Simulation summary

PBE+U run on CsGdGeSe4 [No. 19] finished: net magnetic moment = 1.00 μB/atom
PBEsol run on BaFe2TiO6 [No. 146], +2% [0001] uniaxial strain, lateral dimensions fixed finished: net magnetic moment = 0.00 μB/atom
PBEsol run on LuNi5 [No. 191] finished: net magnetic moment = 0.22 μB/atom
LDA+U run on Ba2NiCrO6 [P4/mmm] finished: net magnetic moment = 0.11 μB/atom
PBEsol run on FePt2Co [Pmmm] finished: net magnetic moment = 1.37 μB/atom
PBE run on Mn3SO6 [No. 148] (remark: not the ground state) finished: net magnetic moment = 1.50 μB/atom
PBE run on RbZrFeAs2 [No. 119], ferromagnetic (001) planes stacked antiferromagnetically finished: net magnetic moment = 0.00 μB/atom
PBEsol run on NaVO2 [C2/m], +1.6% biaxial strain in the (100) plane finished: net magnetic moment = 0.00 μB/atom
vdW-DF-cx run on Co3NiB2 [No. 42], under uniaxial strain of +1.5% in the [010] direction finished: net magnetic moment = 0.40 μB/atom
revPBE run on TaCr4CN4 [No. 156], in the unit cell of TaNb4CN4 finished: net magnetic moment = 0.68 μB/atom
LDA run on Rb4FeSbCl12 [P4/mmm], -1% biaxial strain in the (001) plane finished: net magnetic moment = 0.27 μB/atom
r2SCAN+rVV10 run on NiWO4 [No. 13], under uniaxial strain of +1% in the [100] direction (remark: not the ground state) finished: net magnetic moment = 0.33 μB/atom
PBE run on Y3Fe3Sb4 [No. 43] finished: net magnetic moment = 0.00 μB/atom
PBE run on Fe3Si [No. 221], in the unit cell of Fe3Ge finished: net magnetic moment = 1.59 μB/atom; vs lab value: unstrained Fe3Si (D0_3, Fm-3m): saturation moment per atom = 1.15 μB (polycrystal, 300 K, MPMS magnetometry)
AM05 run on Ba2TiMnO6 [No. 123] (remark: not the ground state) finished: net magnetic moment = 0.30 μB/atom
LAK run on calcite-type FeBO3 [No. 167] finished: net magnetic moment = 0.00 μB/atom
r2SCAN+rVV10 run on MnFeCo3Pd3 [No. 47], shear strain of +4.5% between the [100] and [001] directions finished: net magnetic moment = 1.63 μB/atom
r²SCAN run on EuBaHfTiO6 [No. 216] finished: net magnetic moment = 0.70 μB/atom
HSE06 run on InVS2Se2 [No. 156] finished: net magnetic moment = 0.11 μB/atom
PBE run on Mn2Pt2GaBi [No. 160], ferromagnetic (10-10) planes stacked antiferromagnetically finished: net magnetic moment = 0.00 μB/atom
PW91 run on MnCoNi2 [Pmmm], +1% uniaxial strain along [001] finished: net magnetic moment = 0.00 μB/atom
PBEsol run on Ru3Co [No. 71] finished: net magnetic moment = 0.28 μB/atom
rSCAN run on WVSeTe3 [P3m1] finished: net magnetic moment = 0.17 μB/atom
r²SCAN run on BeCo2O4 [Fd-3m] finished: net magnetic moment = 0.00 μB/atom
TPSS run on Al2Ir [No. 140], in the unit cell of Al2Cu finished: net magnetic moment = 0.09 μB/atom
r²SCAN run on Li2Cr3NbO8 [No. 9] finished: net magnetic moment = 0.00 μB/atom
r²SCAN run on Hg2Mn4Se5Te [No. 156] finished: net magnetic moment = 1.67 μB/atom
r²SCAN run on SrMnSbF [No. 129] finished: net magnetic moment = 0.00 μB/atom
r²SCAN run on NiFe7B4 [Cmm2] finished: net magnetic moment = 1.35 μB/atom
rev-vdW-DF2 run on FeNiBr4 [No. 12], in the unit cell of FeNiCl4 finished: net magnetic moment = 1.00 μB/atom
HSE06 run on V2STe2 [P3m1] finished: net magnetic moment = 0.00 μB/atom
PBE+U run on FeCoC2O6 [No. 148], (0001) plane strained biaxially by -1.6% finished: net magnetic moment = 0.70 μB/atom